Simulation summary

1. inverse Heusler Mn2RuSn [F-43m], -1% equibiaxial strain in (111): r²SCAN magnetic moment 2.00 μB/atom
2. MnGa2 [P6/mmm]: WC magnetic moment 0.00 μB/atom
3. VSnO4 [Cmmm]: mBEEF magnetic moment 0.17 μB/atom
4. Nd3SrN [Pm-3m]: PBEsol+U magnetic moment 2.14 μB/atom
5. Rb2CrF5 [P4/mmm], +3% biaxial strain in the (001) plane: r2SCAN+rVV10 magnetic moment 0.00 μB/atom
6. CaMnF6 [R-3], +1% equibiaxial strain in (0001): r2SCAN+rVV10 (remark: doubtful: it relaxed to a cell whose proportions differ from the given one's by over 8%) magnetic moment 0.38 μB/atom
7. YMn2SnSi [Cmcm]: HSE magnetic moment 1.59 μB/atom
8. AuO2F6 [P-1], P = 2 GPa: r2SCAN+D3(BJ) magnetic moment 0.11 μB/atom